First-principles data

Task: estimate the transition-state theory on r²SCAN+rVV10 result for the reaction O-SiH2(NEt2)* + H2O → O-SiH(NEt2)(OH)* + H2 (co-reactant's ligand exchange; following O-H* + SiH2(NEt2)2 → O-SiH2(NEt2)* + HNEt2; the grafted Si is bonded to one O of the surface) on α-cristobalite SiO2(101) with 4.9 single silanols per nm² (1.63 nm² cell) (remark: this method missed its lab check on barriers; a higher saddle may lie on the way).
Answer: log_10 k(300 °C) for barrier crossing by the adsorbed reactant (k in s⁻¹) 0.0 and log_10 k(400 °C) for barrier crossing by the adsorbed reactant (k in s⁻¹) 1.7